{"compound": "BTe", "space_group": "Fmm2", "method": "HSE06+D3", "remark": "doubtful: two programs disagree under rev-vdW-DF2", "computed band gap [eV]": 1.96}
{"compound": "Zr4RuSi4", "space_group": "C2/m", "method": "PET-OMat-S (machine-learned potential)", "polycrystalline shear modulus in the Voigt-Reuss-Hill approximation [GPa]": 87.08, "isotropic Young's modulus in the Voigt–Reuss–Hill (VRH) scheme [GPa]": 219.2, "VRH Poisson's ratio": 0.258, "aggregate compressional wave velocity VP [km s⁻¹]": 6.577, "S-wave velocity of the polycrystalline material [km s⁻¹]": 3.754, "ΘD (elastic) [K]": 480.5}
{"compound": "C6Br2N4S2", "space_group": "P2_1/c", "system": "under 6 GPa", "method": "rVV10", "hole effective mass mh* harmonically averaged over directions [m₀]": 1.716}
{"compound": "Ni9ZnBi2", "space_group": "P4/mmm", "system": "on the lattice of Ni9ZnSb2", "method": "GGA-PBEsol", "net spin moment [μB/atom]": 0.04}
{"compound": "SnPt2Se6", "space_group": "C2/m", "method": "r²SCAN+rVV10", "hole effective mass mh* harmonically averaged over directions [m₀]": 0.489}
{"compound": "C18Br6", "space_group": "Fdd2", "system": "at 3 GPa", "method": "HSE06+D3(BJ)", "remark": "without LO-TO splitting", "ω_max(Γ) [1/cm]": 2293}
{"compound": "W2Co3Ag3", "space_group": "Amm2", "system": "under 5 GPa", "method": "r²SCAN", "lattice constant a [Å]": 4.312, "unit-cell edge length b [Å]": 5.322, "lattice parameter c [Å]": 9.774, "density [g/cc]": 12.85, "mean NN distance [Å]": 2.464, "minimum first-shell distance around Co [Å]": 2.291}
{"compound": "Zr2TiPtSe8", "space_group": "P2/m", "method": "r²SCAN+D3(BJ)", "lattice constant a [Å]": 6.285, "unit-cell edge length b [Å]": 3.711, "lattice parameter c [Å]": 12.14, "density [g/cc]": 6.199, "mean NN distance [Å]": 2.580, "β (conventional cell) [deg]": 90.97}
{"compound": "CsHgGaF6", "space_group": "P312", "system": "sheared by +1.5% between the [11-20] and [1-100] axes", "method": "HSE", "computed band gap [eV]": 5.18}
{"compound": "MgAg2SnS4", "space_group": "I-42m", "method": "WC", "formation energy per atom [eV/atom]": -0.55}
{"compound": "FeNi3S4", "space_group": "P-43m", "system": "(001) in-plane biaxial strain of +2%", "method": "LDA", "net spin moment [μB/atom]": 0.07}
{"compound": "BaCaTi2O6", "space_group": "Amm2", "system": "(010) in-plane biaxial strain of +1.5%", "method": "GGA-PBEsol", "computed band gap [eV]": 2.13}
{"compound": "RbK3I4", "space_group": "Cmmm", "system": "on the lattice of RbTl3I4", "method": "evGW@r²SCAN", "computed minimum direct energy gap [eV]": 6.997}
{"compound": "InS", "space_group": "P6_3/mmc", "system": "under 8 GPa", "method": "GLLB-SC", "effective mass of electrons [m₀]": 0.48, "experimental value": "InS (orthorhombic, Pnnm) at ambient pressure: electron mass = 0.4 m_e"}
{"compound": "Fe3N2", "space_group": "R-3c", "system": "spins 120° order", "method": "AM05", "net spin moment [μB/atom]": 0.00}
{"compound": "Sr4In5La", "space_group": "P4/mmm", "method": "MACE-MPA-0 (machine-learned potential)", "c44 [GPa]": 26.12, "VRH Poisson's ratio": 0.237, "aggregate compressional wave velocity VP [km s⁻¹]": 3.143, "S-wave velocity of the polycrystalline material [km s⁻¹]": 1.845, "ΘD (elastic) [K]": 189.0}
{"compound": "rhombohedral BaBiO3", "space_group": "R-3", "method": "HSE", "remark": "doubtful: the cell's symmetry or starting geometry may have kept it from a lower structure", "minimum first-shell distance around Ba [Å]": 2.712, "largest Ba–ligand distance in the first coordination shell [Å]": 2.712}
{"compound": "C10H6Cl2N2S2", "space_group": "P-1", "system": "under 2 GPa", "method": "GW (G0W0@r²SCAN)", "computed minimum direct energy gap [eV]": 4.104}
{"compound": "NbMo", "space_group": "Cmmm", "method": "TPSS", "remark": "doubtful: it includes the strain energy of another functional's geometry", "relative energy vs. the Imm2 polymorph [meV atom⁻¹]": 16.76}
{"compound": "TaAg3", "space_group": "Pm-3m", "method": "r²SCAN", "density [g/cc]": 11.87, "mean NN distance [Å]": 2.922, "lattice constant a [Å]": 4.132, "mean Ta-site bond distance (CN = 12) [Å]": 2.922}
{"compound": "Sr2Nb3O8", "space_group": "C2/m", "method": "MACE-MPA-0 (machine-learned potential)", "bulk modulus [GPa]": 104}
{"compound": "Mg2CuGaSe4", "space_group": "I-4", "system": "under 6 GPa", "method": "HSE", "volumetric strain [%]": -8.434}
{"compound": "Sn3Ge3Pb2", "space_group": "R3m", "method": "optB88-vdW", "density of electronic states g(E) within roughly 0.2 eV on either side of the Fermi level [states/eV per atom]": 0.134}
{"compound": "Au2Pb5", "space_group": "R-3m", "method": "LDA", "density of electronic states g(E) within roughly 0.2 eV on either side of the Fermi level [states/eV per atom]": 0.538}